{"formula": "K2RbTlCd2Si2S8", "sg": "No. 16", "xc": "DFT-LDA", "remark": "doubtful: it includes the strain energy of another functional's geometry", "energy of mixing ΔE_mix (reference states: KTlCdSiS4 and KRbCdSiS4, both in space group I222) [meV per atom]": 1.277}